Crystal, Symmetry, System, Theory, Remark, Work function [eV]
Zn2ZrGe2(100) surface, Cmcm, slab thickness = 7.6 Å, SG4, -, 4.40
ScPdGa(11-20) surface, P-6m2, slab thickness = 13.1 Å, GGA-PBEsol, -, 4.34
Ti2MoSb(110) surface, P4/mmm, slab thickness = 4.8 Å, optB88-vdW, -, 4.58
PdAgS4(010) surface, P2/c, slab thickness = 11.6 Å, HSE, -, 5.53
Mg4CuZn, -, "(100) film, about 13 Å thick, with Ca for the outermost Mg", GGA-PBEsol, -, 2.90
Sc4Zr5(101) surface, I4/mmm, slab thickness = 8.1 Å, r²SCAN, -, 3.26
IrPtSn4(101) surface, P4/mmm, slab thickness = 11.1 Å, BLYP, -, 3.78
Ni4Au2Si7(001) surface, C2/m, slab thickness = 7.5 Å, GGA-PBEsol, -, 5.05
Y2Ta2C3(001) surface, C2/m, slab thickness = 16.3 Å, OFR2, -, 3.84
AuSn, P4/mmm, "(110) surface, 9.7 Å film", PBEsol+D3(BJ), -, 4.42
TaNbMo2, Cmm2, "(010) surface, 9.2 Å film", HSE12, -, 4.80
SrPd2InSn, -, "(100) slab, ≈9-Å-thick layer with the outermost Sn substituted by Pb, indices in the ordered crystal's lattice basis", HSE, -, 3.65
ordered Hf0.25Zr0.5Ti0.25N(11-20) surface, P3m1, slab thickness = 6.2 Å, MS1, -, 3.72
titanium(IV) selenide, P63/mmc, "atomically thin sheet, 2-layer stack", TM, doubtful, 5.66
RhPt2B(100) surface, Pmmn, slab thickness = 5.6 Å, GGA-PBEsol, "doubtful: the cells may differ in a second way, such as a distortion that only some of them made, so their differences needn't come from the stated change", 5.29
TmAgSe2, P212121, "(001) surface, 6.8 Å film", GGA-PBEsol, -, 5.84
YZr2N3(11-20) surface, P-3m1, slab thickness = 9.8 Å, BEEF-vdW, -, 3.12
Sc4Ni2GaGe4(110) surface, C2/m, slab thickness = 7.6 Å, r²SCAN, -, 3.36
NbRhAl2(110) surface, P4/mmm, slab thickness = 6.2 Å, DFT-LDA, -, 4.61
NbPtS2Se2, Pm, "atomically thin sheet, 5-layer stack", rVV10, doubtful, 5.27
Hf3TaFe4(110) surface, P4/mmm, slab thickness = 4.3 Å, GGA-PBEsol, -, 4.06
Ca3PdGa3Ge2(10-10) surface, P-62m, slab thickness = 17.9 Å, MS-PBEl, -, 2.90
ordered Hf0.5Zr1.5N(010) surface, Amm2, slab thickness = 11.4 Å, HSEsol, -, 3.38
VPd2Cu, P4/mmm, "(110) surface, 7.7 Å film", GGA-PBEsol, -, 4.75
TaVWSi6(010) surface, Fmm2, slab thickness = 11.9 Å, HSE, -, 4.31
ScMnRh2(110) surface, Fm-3m, slab thickness = 4.4 Å, r²SCAN, -, 4.11
Y4CoPd(110) surface, C2/c, slab thickness = 12.7 Å, mBEEF, -, 3.27
La2IrPd(110) surface, P4/mmm, slab thickness = 10.1 Å, r2SCAN+SOC, -, 2.65
Ta2Rh3(010) surface, Fdd2, slab thickness = 9.8 Å, r²SCAN, -, 4.55
Mg3PtGa3Ge2(10-10) surface, P-62m, slab thickness = 5.8 Å, BEEF-vdW, -, 4.33
CoPtNi2Al2(110) surface, P4mm, slab thickness = 4.0 Å, PBEsol+SOC, -, 4.86
LaCoNiP2(100) surface, I-4m2, slab thickness = 3.8 Å, r2SCAN+rVV10, -, 4.52